Simulation summary

## VInRb<sub>2</sub>Br<sub>6</sub> (I4/m)
r²SCAN+U+rVV10 results
V–Br nearest-neighbor distance: 2.63 Å
In–Br nearest-neighbor distance: 2.85 Å
Rb–Br nearest-neighbor distance: 3.44 Å

## Ag<sub>3</sub>SrGe<sub>2</sub> (C2/m)
DFT-r2SCAN results
closest Ge–Ge contact distance: 2.41 Å
Ag–Ge nearest-neighbor distance: 2.61 Å
Sr–Ge nearest-neighbor distance: 3.28 Å